DFT results

According to r2SCAN, BaPtS₆ [No. 2] (remark: doubtful) has a direction-averaged hole mass mh (harmonic mean) of 1.149 m0.